First-principles data

ZnSiO₃ (space group Cm), +2% (001) biaxial strain, out-of-plane dimension fixed / GGA-PBEsol / energy relative to the unstrained cell: 7.765 meV/atom / mean in-plane stress, positive in tension: 6.344 GPa
Pd₅In₃ (space group Pbam), (010)-plane biaxial strain: +1% / PET-OMat-S (machine-learned potential) / energy relative to the unstrained cell: 1.941 meV/atom / mean in-plane stress, positive in tension: 1.765 GPa
RbAuSe (space group Cmcm), (100)-plane biaxial strain: +2.4% / PET-OMat-S (machine-learned potential) (remark: doubtful: it relaxed to a cell whose proportions differ from the given one's by over 8%) / energy relative to the unstrained cell: 3.008 meV/atom / mean in-plane stress, positive in tension: 0.502 GPa
MnZnTiO4 (space group Imma), +0.75% uniaxial strain along [001] / rigid-ion Morse (force field) / energy relative to the unstrained cell: 0.273 meV/atom / uniaxial stress, positive in tension: 1.041 GPa
InAlO₃ (space group R32), (0001)-plane biaxial strain: +0.5% / revPBE+D3(BJ) / energy relative to the unstrained cell: 0.744 meV/atom / mean in-plane stress, positive in tension: 2.132 GPa
Ta₂O₅ (space group Cmmm), [010] axis strained uniaxially by -2% / GGA-PBE / energy relative to the unstrained cell: 4.897 meV/atom / uniaxial stress, positive in tension: -5.413 GPa
W₂MoSi₆ (space group C222), [001] axis strained uniaxially by -1.5% / GGA-PBEsol / energy relative to the unstrained cell: 3.599 meV/atom / uniaxial stress, positive in tension: -5.787 GPa
GeSi5 (space group P3m1), +2.25% biaxial strain in the (0001) plane / MS2 / energy relative to the unstrained cell: 14.43 meV/atom / mean in-plane stress, positive in tension: 4.840 GPa
Cd₂AsCl (space group P3m1), (0001)-plane biaxial strain: -1% / optB86b-vdW / energy relative to the unstrained cell: 1.739 meV/atom / mean in-plane stress, positive in tension: -0.817 GPa
FePtNi2 (space group P-6m2), -2.4% uniaxial strain along [1-100] / EAM (force field) / energy relative to the unstrained cell: 2.160 meV/atom / uniaxial stress, positive in tension: -2.089 GPa
MoTeSe (space group R3m), (0001)-plane biaxial strain: +2% / MACE-MPA-0+D3(BJ) (machine-learned potential) / energy relative to the unstrained cell: 7.786 meV/atom / mean in-plane stress, positive in tension: 2.800 GPa
SiO₂ (space group P6₂22), +3% (0001) biaxial strain, out-of-plane dimension fixed / GGA-PBEsol / energy relative to the unstrained cell: 21.23 meV/atom / mean in-plane stress, positive in tension: 8.003 GPa